First-principles data

RPBE gives Ga6N2As3Sb (Cm, No. 8) a near-Fermi-level density of states (DOS, window half-width ≈ 0.4 eV) of 0.122 states/eV per atom.
PBE+D3(BJ) predicts that the hafnium niobium sulfide HfNbS4 (P-3m1, No. 164) has a near-Fermi-level density of states (DOS, window half-width ≈ 0.4 eV) of 0.347 states/eV per atom.
PBEsol predicts that CoMoSi4 (Cmmm) has a near-Fermi-level density of states (DOS, window half-width ≈ 0.4 eV) of 0.605 states/eV per atom, a near-EF spin polarization of -3.57 % and a maximum site-projected spin moment of 0.376 μB.
PBE predicts that B substituting for C (site 1 of 3) in SnSi4C3Ge2 (Cm) (16.7% B) has a near-Fermi-level density of states (DOS, window half-width ≈ 0.4 eV) of 0.190 states/eV per atom.
WC gives ε-FeSi-type NiSi a near-Fermi-level density of states (DOS, window half-width ≈ 0.4 eV) of 0.359 states/eV per atom.
SCAN predicts that a neutral yttrium-on-aluminum antisite in YAl2 intermetallic (Fd-3m, No. 227) (24 atoms/cell) has a near-Fermi-level density of states (DOS, window half-width ≈ 0.4 eV) of 0.512 states/eV per atom.
r²SCAN gives TiHfCN (R3m, No. 160) a near-Fermi-level density of states (DOS, window half-width ≈ 0.4 eV) of 0.288 states/eV per atom.
LDA gives a neutral Hf vacancy in HfZrCN (R3m) (28-atom cell) a near-Fermi-level density of states (DOS, window half-width ≈ 0.4 eV) of 0.181 states/eV per atom.